Calculated properties

Formula; Functional; Remark; Electron barrier [eV]; Hole barrier [eV]
VNi2/ZnO(000-1) Schottky junction; r²SCAN with HSE06 band edges; this method failed its lab check; 0.19; 2.31
V3Sn(110) (Pm-3n) contact on AlSb(110) (F-43m); r²SCAN+rVV10 with HSE06 band edges; this method failed a lab check: a barrier's change between two metals on one substrate; 0.85; 0.71
Cd/AlGaSb2(110) Schottky junction; r²SCAN with HSE06 band edges; "this method failed a lab check: a barrier's change between two contacts on one III–V crystal; this method failed a lab check: a barrier's change between two nitrides or other such compounds on Si or Ge"; 0.65; 0.20
Ag(110) (Fm-3m) contact on CaPtO3(110) (Cmcm); r²SCAN+rVV10 with HSE06 band edges; this method failed a lab check: a barrier's change between two metals on one substrate; 2.17; 0.94
a-Pr2Si2O7 on GaP; r²SCAN with hybrid band edges; "a learned potential made the glass; this method failed its lab check; 4f levels left out"; 2.136; 2.391
Pt5Ga3/InGaP2(001) Schottky junction; r²SCAN with HSE06 band edges; this method failed its lab check; 0.98; 0.75
TiRe on AlGaN2(0001); r²SCAN with HSE06 band edges; this method failed its lab check; 0.64; 3.54
CuMnAs(100) (P4/nmm) contact on InNbO4(11-1) (P2/c); r²SCAN+rVV10 with HSE06 band edges; this method failed a lab check: a barrier's change between two metals on one substrate; 0.69; 4.18